Computed values

Crystal  Symmetry  Theory  Magnetization M [Bohr magnetons per atom]
cubic Ni2NbAl  Fm-3m, no. 225  r2SCAN  0.00
NaLiTlBi  F-43m  r2SCAN+rVV10  0.00
orthorhombic W3B2  Immm, no. 71  PBEsol  0.00
tetragonal Pb2MnTiO6  I4mm, no. 107  r2SCAN+U  0.00
tetragonal Be2SnP2Se  I-4m2, no. 119  r2SCAN  0.00
CrZrV2O6  Ibca  r2SCAN  0.00
rhombohedral Sb4TeSe5  R3m, no. 160  r2SCAN+rVV10  0.00
orthorhombic KGa(PO4)F  Pna2_1, no. 33  r2SCAN  0.00
orthorhombic Pd2Cu11Zn7  Pmmm, no. 47  r2SCAN  0.00
C49-titanium disilicide  -  r2SCAN  0.00
rhombohedral ZnInPS  R3m, no. 160  r2SCAN+rVV10  0.00
monoclinic YTiTaO6 (yttrium titanium tantalate)  P2_1/c, no. 14  r2SCANh  0.00
cubic RaTe (radium telluride)  Fm-3m, no. 225  r2SCAN+rVV10  0.00
monoclinic TiNbO3N  P2_1, no. 4  r2SCAN  0.00
tetragonal Ga2Se3 (gallium(III) selenide)  I-42d, no. 122  HSE06  0.00
tetragonal LiSiC2  I4_1/amd, no. 141  r2SCAN  0.00